Simulation summary

Calculations on CaFI on MoSeS with r2SCAN+rVV10 yield an interfacial binding energy (E_b) of 12.8 meV Å⁻², a d_interlayer of 3.62 Å and an interlayer dipole step of -0.108 eV.

Calculations on anti-bixbyite Mg3P2(110) with a bcc W(100) overlayer with r2SCAN+rVV10 yield a minimum distance across the interface d_min of 2.43 Å and a dipole potential step across the interface of 0.256 eV.

With r2SCAN+rVV10 with HSE06 band edges, we obtain for P63mc BeO(10-10) on P4/nmm PbBrF(001) a barrier height for holes going from BeO to PbBrF of -0.834 eV and a barrier height for electrons going from PbBrF to BeO of 5.50 eV.

Calculations on In0.1875Ga0.8125As/In0.375Ga0.625As0.875P0.125 on GaAs(001) with HSE06 with spin–orbit coupling yield a barrier height for electrons going from In0.1875Ga0.8125As to In0.375Ga0.625As0.875P0.125 of -0.0674 eV, a barrier height for holes going from In0.1875Ga0.8125As to In0.375Ga0.625As0.875P0.125 of -0.0115 eV, a calculated energy gap of In0.1875Ga0.8125As of 1.03 eV and a calculated energy gap of In0.375Ga0.625As0.875P0.125 of 0.956 eV.

Calculations on cubic CaTe(100) with a tetragonal HfO2(001) overlayer with r2SCAN+rVV10 yield an interface separation energy of 0.742 J/m², a minimum distance across the interface d_min of 2.25 Å and a dipole potential step across the interface of 0.415 eV.

With r2SCAN+rVV10, we obtain for stannite Ag2ZnSnS4(001) with a cubic MgS(100) overlayer an interface separation energy of 0.450 J/m², a minimum distance across the interface d_min of 2.58 Å and a dipole potential step across the interface of -0.781 eV.

Calculations on hexagonal MnTe(10-10) with a FeB-type ZrGe(001) overlayer with r2SCAN+rVV10 yield a minimum distance across the interface d_min of 2.60 Å and a dipole potential step across the interface of -0.849 eV.

Calculations on orthorhombic Nb4V2Si5 (space group Ibam) with r²SCAN yield a shear modulus G of 130 GPa and an elastic modulus (E) of 323 GPa.

With r²SCAN, we obtain for orthorhombic Co2Si (space group Pnma) a net magnetization of 0.51 Bohr magnetons per atom.

With r2SCAN+rVV10 with HSE06 band edges, we obtain for rhombohedral LaCuO2(11-20)/tetragonal BaCu2O2(112) a barrier height for holes going from LaCuO2 to BaCu2O2 of -0.672 eV and a barrier height for electrons going from BaCu2O2 to LaCuO2 of 0.561 eV.

With r2SCAN+rVV10 with HSE06 band edges, we obtain for cubic SrTiO3(100)/trigonal CuScS2(11-20) a barrier height for holes going from SrTiO3 to CuScS2 of -2.55 eV and a barrier height for electrons going from CuScS2 to SrTiO3 of -1.06 eV.

Calculations on cubic SrTiO3(100) with a rock-salt LuN(100) overlayer with r2SCAN+rVV10 yield an interface separation energy of 1.73 J/m², a minimum distance across the interface d_min of 2.12 Å and a dipole potential step across the interface of -1.28 eV.